We ran WC on neutral vanadium on the Zn site in tetragonal ZnMn₂V (P4/mmm) (32-atom cell) (remark: doubtful) and found that its D(E) averaged from about 0.4 eV below to about 0.4 eV above EF is 0.638 states/eV per atom, its spin polarization ratio near the Fermi energy is -18.58 %, its total spin moment ms of the cell is 25.37 μ_B and its largest atomic spin magnetic moment is 2.589 μ_B.

We ran r2SCAN meta-GGA on Ba replacing La (Ba_{La}) in cubic ZnIrYLa (F4̄3m) (1 in 8) (remark: doubtful) and found that its substitution energy is 1.46 eV.

When a (100)-oriented surface of tetragonal VSiSb (P4/nmm) (8.8 Å film) is calculated with DFT (PBEsol), the E_surf is 1.79 J m-2.

When a (010) film of TiTaO4 (about 11 Å thick (on the ordered crystal's own axes)) is calculated with HSE06 hybrid DFT, the magnetization M is 0.17 μB per atom.

When neutral Al on the As site (Al_{As}) (site 2 of 4) in orthorhombic Al₃Ga₂PAs₄ (Imm2) (30-atom cell) is calculated with DFT-LDA (remark: doubtful), the total spin moment ms of the cell is 0.081 μ_B.

We ran DFT (PBEsol) on a (101̄0)-oriented surface of hexagonal AlNiTh (P6̄2m) (6.0 Å film) and found that its D(E) averaged from about 0.2 eV below to about 0.2 eV above EF is 0.852 states/eV per atom.

We ran r2SCAN+SOC on a (112̄0)-oriented surface of rhombohedral LaCaAsSe (R3m) (12.8 Å film) (remark: doubtful: it includes the strain energy of another functional's geometry) and found that its E_surf is 1.02 J m-2.

We ran HSE06 hybrid DFT on Sn replacing Ga (Sn_{Ga}) in monoclinic Ga₂Ba₃Si₄ (C2/m) (1 in 6) (remark: doubtful: it includes the strain energy of another functional's geometry) and found that its substitution energy is 0.50 eV.